Computed values

Ag10Si4O13 in P-1, Ag vacancy, site 2i at 0.21 0.17 0.56 | r²SCAN with HSE06 band edges (remark: further charges may be stable) | trap level E_t − E_v (0/1−) 0.82 eV | trap depth E_c − E_t (0/1−) 0.81 eV